Simulation summary

The (100) surface of Cs3BrI2 [Cmmm] (9.4 Å film) was studied in PBE+D3(BJ), where its E_vac − E_VBM equals 4.5 eV.

The Ta_W defect (site 1 of 4) in TiW₇ [Cmmm] (dopant: Ta, 14.3%) was studied in r²SCAN+D3(BJ)-ATM, where its N(E) within ~0.4 eV of EF equals 0.640 states/eV per atom.